Computed values

| formula | system | method | remark | result |
|---|---|---|---|---|
| α-cristobalite SiO2(101) with 4.9 single silanols per nm² | reaction O-H* + Pd(acac)2 → O-Pd(acac)* + Hacac (first ligand exchange), 1.63 nm² cell | transition-state theory on HSE06-D3(BJ)//r2SCAN+rVV10 with a ωB97M-V cluster correction | r2SCAN+rVV10 missed its lab check on barriers; the products lie above the transition state | base-10 log of the elementary-step rate constant, in s⁻¹, from the adsorbed initial state at 100 °C -1.7; base-10 log of the elementary-step rate constant, in s⁻¹, from the adsorbed initial state at 200 °C 1.3; base-10 log of the elementary-step rate constant, in s⁻¹, from the adsorbed initial state at 300 °C 3.3; base-10 log of the elementary-step rate constant, in s⁻¹, from the adsorbed initial state at 400 °C 4.6 |
| β-Si3N4(0001) with 6.0 Si-H and 6.0 NH per 100 Å² | etch step (*N)2(*NH)SiH + HF(g) + HF(g) → (*N)(*NH)SiHF + *NH + HF(g) (HF breaking the Si-N back bond (to *N), with a second HF as the proton's relay), 1.50 nm² cell | transition-state theory on r2SCAN+rVV10 | this method missed its lab check on barriers; the products lie above the transition state | log base 10 of the per-second reaction rate constant of the adsorbed species at 25 °C -2.7; log base 10 of the per-second reaction rate constant of the adsorbed species at 250 °C 3.6; log base 10 of the per-second reaction rate constant of the adsorbed species at 600 °C 7.0 |